First-principles data

Formula, Symmetry, System, Method, Remark, ⁹¹Zr quadrupole coupling constant CQ [MHz]
monoclinic zirconium(IV) oxide, -, "Co_Zr center, charge +2, spin 5/2, about C1 symmetry, nucleus: Zr with 7 O at 2.02 to 2.28 Å, 3.93 Å from the atom with the most spin", r2SCAN on HSE06 geometries, "not checked against measurements; a lower, rearranged state exists; the ground state is unsure", -43.6
HfZrO4, Pc, "Ag on Hf's site, polar orthorhombic phase, Hf and Zr in alternate (001) planes, charge -2, spin 1/2, about C1 symmetry, nucleus: Zr with 7 O at 2.05 to 2.24 Å, 3.44 Å from the atom with the most spin", r2SCAN on HSE06 geometries, not checked against measurements, -18.9